1. monoclinic HfO2 [P21/c, no. 14], F_{i}-C_{O} associate: PBE0 (remark: C_O–F_i(+3) can rearrange into a lower defect; C_O–F_i can rearrange into a lower defect; F_i can rearrange into a lower defect) binding energy (positive if they attract) (C_O(+4) + F_i(-1) → C_O–F_i(+3)) 2.42 eV
2. monoclinic ZrO2, Sc_{Zr}-Ca_{Zr} associate: HSE (remark: the host may rearrange around Ca_Zr–Sc_Zr(0); the host may rearrange around Ca_Zr(0)) binding energy (positive if they attract) (between neutral defects) 0.85 eV
3. ZrHfO4 [Pc, no. 7], Sr_{Hf}-Si_{Hf} associate, chemically ordered alloy: HSE binding energy (positive if they attract) (Si_Hf(0) + Sr_Hf(-2) → Si_Hf–Sr_Hf(-2)) 0.79 eV